[r²SCAN+rVV10 shifted to the HSE06 gap] BaV₂O₂F₈ in P-1, triclinic: energy at which direct absorption first reaches 1 per micrometre = 5.32 eV, theoretical onset–gap separation (E_onset − E_gap) = 0.11 eV, energy at which direct absorption first reaches 10 per micrometre = 6.09 eV, 589 nm absorption coefficient due to k-conserving transitions = 0.00 per μm, maximum theoretical PV efficiency for a 0.5-micrometer-thick absorber (direct absorption only) = 0.0 %
[r²SCAN+rVV10 shifted to the HSE06 gap] C₈H₈O₃ in Cc, monoclinic: energy at which direct absorption first reaches 1 per micrometre = 4.28 eV, theoretical onset–gap separation (E_onset − E_gap) = 0.07 eV, energy at which direct absorption first reaches 10 per micrometre = 4.31 eV, 589 nm absorption coefficient due to k-conserving transitions = 0.00 per μm, maximum theoretical PV efficiency for a 0.5-micrometer-thick absorber (direct absorption only) = 0.0 %
[r²SCAN shifted to the HSE06 gap] SrB2Se4 in P21/c: energy at which direct absorption first reaches 1 per micrometre = 3.27 eV, theoretical onset–gap separation (E_onset − E_gap) = 0.17 eV, energy at which direct absorption first reaches 10 per micrometre = 4.22 eV, 589 nm absorption coefficient due to k-conserving transitions = 0.00 per μm, maximum theoretical PV efficiency for a 0.5-micrometer-thick absorber (direct absorption only) = 2.2 %
[r²SCAN+rVV10 shifted to the HSE06 gap] Cs₃Ce₂TbS₆ in C2/m, monoclinic (remark: 4f levels left out): energy at which direct absorption first reaches 1 per micrometre = 3.05 eV, theoretical onset–gap separation (E_onset − E_gap) = 0.19 eV, energy at which direct absorption first reaches 10 per micrometre = 5.22 eV, 589 nm absorption coefficient due to k-conserving transitions = 0.00 per μm, maximum theoretical PV efficiency for a 0.5-micrometer-thick absorber (direct absorption only) = 3.9 %